Q: What does TASK give for CdMgSn (P4/nmm, No. 129) (on the lattice of CdMnSn)?
A: The DOS within ~0.4 eV of EF is 0.331 states/eV per atom.

Q: What does GGA-PBEsol give for PtAu (P4/nmm, No. 129)?
A: The DOS within ~0.2 eV of EF is 0.974 states/eV per atom, the Fermi-surface average of vF is 3.841 10⁵ m/s, the polarization-averaged intraband plasma energy is 5.874 eV, the intraband plasma energy for polarisation parallel to the basal plane is 6.339 eV, the c-axis unscreened plasma energy is 4.810 eV and the ρ0λ averaged over transport directions is 7.921 10⁻¹⁶ Ω m².